First-principles data

r²SCAN predicts that the O atom (of those within 4 Å) whose 1s level changes most at an O vacancy (charge +2) in amorphous In-Zn oxide (In:Zn = 1:1) (remark: such values missed their lab check; a learned potential made the glass; some sites aren't minima in HSE06; some sites include a lasting rearrangement of the glass) has a ¹⁷O NMR quadrupolar coupling magnitude abs(C_Q), averaged over 32 sites of 3.15 MHz, a lower end of the range of ¹⁷O C_Q magnitudes across 32 sites of 1.43 MHz, a largest absolute ¹⁷O quadrupole coupling constant C_Q among 32 sites of 6.99 MHz, a site-to-site variation in the absolute ¹⁷O quadrupole coupling constant C_Q (1σ, 32 sites) of 1.34 MHz, a mean absolute ¹⁷O NQCC (C_Q) for the 9 sites with a first coordination shell of 2 In and 2 Zn of 2.64 MHz and a mean ¹⁷O abs(C_Q), 4 sites bonded to 3 In of 5.44 MHz.